Computed values

* the reaction RuOF* → RuO* + F* on Ru(0001) precovered with 5.9 I per nm², 1.02 nm² cell: optB88-vdW//rev-vdW-DF2 (remark: this method puts whole depositions too far uphill) surface reaction energy ΔE, each adsorbate in its own cell -0.37 eV
* reaction Me-amd* → CH3NC(CH3)NCH2* + H* on Al-terminated θ-CuAl2(001), Me-amd: N,N'-dimethylacetamidinate: RPBE//rev-vdW-DF2 (remark: not checked against measurements) surface reaction energy ΔE, each adsorbate in its own cell 0.39 eV
* the reaction CH3N(C)CH* → CH3NC* + CH* on Ni(111): r²SCAN+rVV10//rev-vdW-DF2 (remark: not checked against measurements) surface reaction energy ΔE, each adsorbate in its own cell -0.72 eV
* dissociation of adsorbed SiHI3 into SiI3* and H* on Si-terminated Mo3Si(110): r²SCAN+rVV10//rev-vdW-DF2 (remark: not checked against measurements) surface reaction energy ΔE, each adsorbate in its own cell -0.14 eV
* Y2Si2O7 (amorphous), reaction Y-O + HF → Y-F + H-O of one molecule with one Y-O bond, at one 2.19 Å bond picked as typical, with the attacked Y bonded to 7 O, and the leaving O to 1 Si and 2 Y at angles of 97° and 123° to the bond: r²SCAN on r²SCAN+rVV10 geometries (remark: the same calculation in r2SCAN+rVV10 missed its lab check on reaction energies; a learned potential made the glass; other bonds change too; the search is unsure in glasses with a metal; the molecule falls apart with no barrier; the attacked bond doesn't fully break) reaction energy relative to the gas-phase molecule and the pristine glass (negative = exothermic) -0.40 eV
* the reaction Rh(cyclo[C(CHCH3)CHCHCHCH])(chd)* → Rh(chd)* + cyclo[C(CHCH3)CHCHCHCH]* on Rh(211), chd: 1,3-cyclohexadiene: optB88-vdW//rev-vdW-DF2 (remark: this method puts whole depositions too far uphill) surface reaction energy ΔE, each adsorbate in its own cell -0.62 eV
* the reaction SiClI2* → SiI2* + Cl* on Co/Si-terminated CoSi2(110): rev-vdW-DF2 (remark: not checked against measurements; an adsorbate has partly split) surface reaction energy ΔE, each adsorbate in its own cell 0.03 eV
* elementary step SiH3N(CH3)2* → N(CH3)2* + SiH3* over the Si termination of hexagonal MoSi2(10-11): rev-vdW-DF2 (remark: not checked against measurements) surface reaction energy ΔE, each adsorbate in its own cell -0.91 eV
* H elimination from adsorbed cyclo[CH2CH2CH2CHCH] to adsorbed cyclo[CH2CH2CHCHCH] plus adsorbed H on the Al-terminated Al3Ti(110) surface: RPBE//rev-vdW-DF2 (remark: not checked against measurements) surface reaction energy ΔE, each adsorbate in its own cell 0.51 eV
* surface reaction SiBrI3(a) → SiI3(a) + Br(a) on the Si termination of TiSi(210) (unit cell axes b < c < a): optB88-vdW//rev-vdW-DF2 (remark: not checked against measurements; an adsorbate has partly split) surface reaction energy ΔE, each adsorbate in its own cell -0.71 eV
* bond-breaking step that turns adsorbed BBB into adsorbed B2 plus boron adatom on Al/Ni-terminated NiAl(110): rev-vdW-DF2 (remark: not checked against measurements; the surface itself rearranges) surface reaction energy ΔE, each adsorbate in its own cell 0.08 eV
* (2×1)-O/Mo(110) with 1/2 ML of O at 3-fold sites, reaction H2 → H* + H* (on the surface's metal atoms), 1.12 nm² cell: r²SCAN+rVV10 (remark: not checked against measurements) reaction energy from the separated reactants to the adsorbed products -0.94 eV
* native oxide of tungsten, modeled as amorphous WO3 with 4.1 OH per nm², reaction [C4H12NSi]H* + MoCl5 → [C4H12NSi]MoCl4* + HCl at a full inhibitor layer of bis(dimethylamino)dimethylsilane (bound by SiMe2(NMe2)2 + 2 H* → SiC4H13N* + C2H7N; 2.0 per nm²), less one molecule per cell,, 1.46 nm² cell: rev-vdW-DF2//r²SCAN+rVV10 (remark: not checked against measurements; one patch of a glass that a learned potential made) reaction energy from the separated reactants to the adsorbed products 0.97 eV, net reaction energy with reactants and products at infinite separation 1.51 eV
* organosilicate glass (SiCOH) in porous form (methyl:Si = 2:3, cell formula Si27C18O45H54), reaction Si-O + H2 → Si-H + H-O of one molecule with one Si-O bond, at one 1.64 Å bond picked for a low transition state and for a low product, with the attacked Si bonded to 3 O and 1 C, and the leaving O to 2 Si at an angle of 128° to the bond: r²SCAN+rVV10 (remark: this method missed its lab check on reaction energies; the glass is a bond-switching model) reaction energy relative to the gas-phase molecule and the pristine glass (negative = exothermic) 0.95 eV
* amorphous HfO2 with 6.7 OH per 100 Å² of surface, reaction [C4H10O3P]H* + HfI4 → [C4H10O3P]HfI3* + HI at a full inhibitor layer of butylphosphonic acid (bound by BuPO3H2 + OH* → PC4H10O3* + H2O; 3.3 per nm²), 1.19 nm² cell: rev-vdW-DF2//r²SCAN+rVV10 (remark: not checked against measurements; one patch of a glass that a learned potential made) reaction energy from the separated reactants to the adsorbed products -0.48 eV, net reaction energy with reactants and products at infinite separation -0.05 eV
* otherwise H-covered Si(001)-2×1, strained by +1.5% in its plane, reaction Cl* + H* → HCl(g) (recombinative desorption) at the two atoms of one dimer (Si-Cl and Si-H), 2.44 nm² cell: HSE06-D3(BJ)//r²SCAN+rVV10 with a CCSD(T) cluster correction (remark: not checked against measurements; a bare dimer is flat rather than buckled in some state; on this stretched face a flat dimer may be lower) energy of reaction to the separated products 2.95 eV
* hydrogen transfer from adsorbed CH3N to the N-terminated ε-TaN(10-11) surface to form adsorbed CH2N: optB88-vdW//rev-vdW-DF2 (remark: not checked against measurements) surface reaction energy ΔE, each adsorbate in its own cell -0.42 eV
* clean Cu(111), reaction Ru(tmm)(CO)3 → Ru(tmm)(CO)2* + CO* (Ru(tmm)(CO)3 = tricarbonyl(trimethylenemethane)ruthenium) at a full inhibitor layer of hexafluoroacetylacetone (enol) (bound by Hhfac → C5HO2F6* + ½ H2; 2.7 per nm²), 1.48 nm² cell: r²SCAN+rVV10 (remark: not checked against measurements; a product has no bond to the surface, and might desorb; the inhibitors move aside, over an unknown barrier) reaction energy from the separated reactants to the adsorbed products 0.84 eV
* CH3C(C)CH* fragmentation step giving CH3CC* + CH* on an W(110) slab: RPBE//rev-vdW-DF2 (remark: not checked against measurements) surface reaction energy ΔE, each adsorbate in its own cell -1.23 eV
* RhF5* -> RhF4* + F* on RhSi(011) with the MnP structure, Si-terminated, in the b < a < c setting: optB88-vdW//rev-vdW-DF2 (remark: this method puts whole depositions too far uphill) surface reaction energy ΔE, each adsorbate in its own cell -2.30 eV
* dissociation of adsorbed CH3CH(O)CHN(CH2)CH2 into CH3CHCHN(CH2)CH2* and O* on Si-terminated NiSi2(111): RPBE//rev-vdW-DF2 (remark: not checked against measurements) surface reaction energy ΔE, each adsorbate in its own cell 0.03 eV
* amorphous Al2O3 with 7.2 OH per nm², carrying the product of O-H* + Ru(EtCp)2 → O-Ru(EtCp)* + EtCpH, reaction Ru(EtCp)* + H2 → RuH* + EtCpH, 1.11 nm² cell: rev-vdW-DF2//r²SCAN+rVV10 (remark: not checked against measurements; one patch of a glass that a learned potential made; the reference surface relaxed to a lower form; the slab has a lower form) reaction energy from the separated reactants to the adsorbed products 0.28 eV, net reaction energy with reactants and products at infinite separation 4.06 eV, ΔE_rxn (separated reactants → separated products, surface annealed) 3.49 eV, by-product desorption energy 3.78 eV
* amorphous Si3N4 with surface densities of 4.3 NH2 and 4.3 NH per nm², reaction N-H* + Hf(OiPr)4 → N-Hf(OiPr)3* + iPrOH (Hf(OiPr)4 = tetraisopropoxohafnium) at a full inhibitor layer of acetylacetone (enol) (bound by Hacac + NH2* → C5H7O2* + NH3; 3.4 per nm²), less one molecule per cell,, 1.16 nm² cell: HSE06-D3(BJ)//r²SCAN+rVV10 (remark: not checked against measurements; its edge-sharing tetrahedra may be unusually reactive; one patch of a glass that a learned potential made; the slab has a lower form) net reaction energy with reactants and products at infinite separation 1.13 eV
* dissociation of adsorbed Al(CH3)ClI into Al(CH3)I* and Cl* on Al-terminated Al3Ta(110): rev-vdW-DF2 (remark: this method puts whole depositions too far uphill) surface reaction energy ΔE, each adsorbate in its own cell 0.43 eV
* the reaction Ti(NH2)F2* → TiF2* + NH2* on N/Ti-terminated TiN(100): rev-vdW-DF2 (remark: this method puts whole depositions too far uphill) surface reaction energy ΔE, each adsorbate in its own cell 1.03 eV
* clean Cu2O(111) surface, ligand transfer O* + NbF5 → O-NbF4* + F*, which hands F to a top Cu atom (originally bonded to 1 O), 1.24 nm² cell: r²SCAN+rVV10 (remark: not checked against measurements) reaction energy relative to the separated reactants -1.23 eV
* SiH4(ads) → SiH3(ads) + H(ads) on TiSi2(111) (C54 phase, Si termination, Cl precoverage 10.3 nm⁻²), 1.36 nm² cell: optB88-vdW//rev-vdW-DF2 (remark: not checked against measurements; the surface itself rearranges; the layer rearranges into a lower form than its reference; an adsorbed state may be short-lived; the layer has a lower arrangement that the search missed; may include a further rebuilding of the surface) surface reaction energy ΔE, each adsorbate in its own cell 0.29 eV
* amorphous MoO3 with 4.1 OH/nm² (model of the native oxide on Mo), reaction [C2H3O2]* + HfCl4 → Cl* + [C2H3O2]HfCl3* at a full inhibitor layer of acetic acid (bound by AcOH + OH* → C2H3O2* + H2O; 4.1 per nm²), 1.46 nm² cell: HSE06-D3(BJ)//r²SCAN+rVV10 (remark: not checked against measurements; a surface atom is drawn up, over an unknown barrier; in the adsorbed product the ligand only bridges to the surface; one patch of a glass that a learned potential made; other bonds change too; the reference layer relaxed to a lower form) reaction energy from the separated reactants to the adsorbed products -0.93 eV
* CH3C(C)CH2(ads) → CH2CC(ads) + CH3(ads) on RuAl(100) with Al termination: RPBE//rev-vdW-DF2 (remark: not checked against measurements) surface reaction energy ΔE, each adsorbate in its own cell 0.25 eV
* SiF2CH3* → CH3* + SiF2* step on the Si-terminated IrSi(011) surface, indexed with b < a < c: r²SCAN+rVV10//rev-vdW-DF2 (remark: not checked against measurements) surface reaction energy ΔE, each adsorbate in its own cell -0.62 eV
* the reaction MoO2(NH2)Br* → MoO2(HBr)(NH)* on Mo/N-terminated β-Mo2N(001): optB88-vdW//rev-vdW-DF2 (remark: this method puts whole depositions too far uphill) surface reaction energy ΔE, each adsorbate in its own cell 2.79 eV
* bare GaAs(110), reaction Sb (adatom) + As (top layer) → Sb (top layer) + As (adatom) (an adatom's exchange into the top layer), 1.35 nm² cell: r²SCAN+rVV10 (remark: not checked against measurements) energy of the products relative to the reactants 0.52 eV